First-principles data

At the PBEsol level, H substituting for O in SrIn2O4 (Fd-3m) (1 in 16) shows a substitution energy E_sub of 4.3 eV.
According to SevenNet-l3i5+D3(BJ) (machine-learned potential), the neutral H interstitial (Hᵢ) in Sb₆Se₄Te₅ (P1̄) (30-atom cell, from the pure elements) has an E_f of 0.4 eV.
At the EAM (force field) level, the (110) surface of MoTaW₂ (P4mm) (9.0 Å film) shows a surface formation energy of 2.3 J m⁻².
According to HSE06, LaNRh₂Si₂ (I4/mmm) has an electronic DOS in a window of about ±0.4 eV centered on the Fermi energy of 0.272 states/eV per atom.
According to r2SCAN+rVV10, CoSBr (C2/m) has an E_f of -0.6 eV/atom.
According to MS-B86bl, RuTa₈ (I4/mmm) has an electronic DOS in a window of about ±0.2 eV centered on the Fermi energy of 0.988 states/eV per atom.
At the r2SCAN level, the (100) surface of AuSn (Pnma) (17.3 Å film) (remark: doubtful) shows a surface formation energy of 0.7 J m⁻².
According to HSE12s, the (100) surface of Mn2Sn3O8 (C2/m) (10.0 Å film) (remark: doubtful: this k-mesh is coarse for a metal) has an ionization energy of 6.2 eV.